Task: estimate the vdW-DF2 result for the (11-20) surface of CuAlF6 (R-3) (4.8 Å film).
Answer: largest local spin magnetic moment μ_spin 0.000 μ_B

Task: estimate the mBEEF result for substitutional Ge on the O site (site 4 of 5) in indium vanadate-I (1 in 16) (remark: doubtful: differences from other cells or methods may come from unequal k-meshes, smearings or other settings).
Answer: largest local spin magnetic moment μ_spin 1.051 μ_B

Q: What does WC give for an isolated sheet of Cl6Cu2Mo?
A: The largest local spin magnetic moment μ_spin is 1.726 μ_B.

Q: What does r²SCAN give for ilmenite iron(II) titanate (R-3, #148)?
A: The largest local spin magnetic moment μ_spin is 3.709 μ_B.
Experiment gives it an ordered moment of 4 μB (ilmenite, for Fe).

Q: What does HSE06 give for CrHfS2Te2 (P2/m, #10)?
A: The largest local spin magnetic moment μ_spin is 3.056 μ_B.

Q: What does r²SCAN give for FO31Si4Zr12 (Cm, #8)?
A: The largest local spin magnetic moment μ_spin is 0.377 μ_B.

Task: estimate the r²SCAN result for substitutional P on the O site (next to 1 Ca, 1 O and 2 Zr) in CaO8TeZr2 (Cmmm, #65) (6.25% P) (remark: doubtful).
Answer: largest local spin magnetic moment μ_spin 0.584 μ_B

Task: estimate the HSE06 result for substitutional Ga on the In site in In3U (Pm-3m, #221) (1 in 24) (remark: doubtful: the result may have an error that comes from the set-up or the analysis).
Answer: largest local spin magnetic moment μ_spin 2.564 μ_B